Calculated properties

formula & case & functional & remark & standard Gibbs energy difference (products − reactants) at 25 °C [kJ/mol] \\
\hline
aqueous conversion of [ReO3(H3SiO4)(H2O)2] (distorted octahedral, singlet, ligand bound by 1 O, protonated at O ×3) to [ReO3(H3SiO4)] (tetrahedral, singlet, ligand bound by 1 O, protonated at O ×3) & balanced by liquid water; ligand, in any protonation state: silicate & ωB97M-V/SMD//B3LYP-D4 with no outer waters & not checked against measurements & -26.2 \\